Computed values

1. Th2Ni2Bi (space group P4/mbm): r2SCAN density 11.80 g cm⁻³, decomposition energy (negative if stable) 18 meV/atom, cohesive energy 5.23 eV per atom, DOS(E_F) 0.61 per eV per atom
2. CaNi4Ga (space group Cmmm): r2SCAN density 6.87 g cm⁻³, decomposition energy (negative if stable) -14 meV/atom, cohesive energy 4.21 eV per atom, DOS(E_F) 0.66 per eV per atom